Simulation summary

compound, space group, case, method, remark, net p spin on the atom (in its PAW sphere) [electrons]
monoclinic HfO2, P21/c, "Sn on Hf's site, charge -1, spin 1/2, about C1 symmetry, nucleus: O with 3 Hf at 2.11 to 2.18 Å, 2.51 Å from the atom with the most spin", HSE06, this charge is never the stable one, 0.029
alpha-Al2O3, R-3c, "Sb on Al's site, charge -3, spin 1/2, about C1 symmetry, nucleus: O with 4 Al at 1.86 to 2.06 Å, 2.92 Å from the atom with the most spin", HSE06, this charge is never the stable one, 0.024